Simulation summary

crystal & space group & case & functional & cleavage energy E$_{cl}$ [J/m2] \\
\hline
InGaO$_{2}$ & R3m & nanosheet, 2-layer stack & PET-MAD-S 1.6+D3(BJ) (machine-learned potential) & 0.62 \\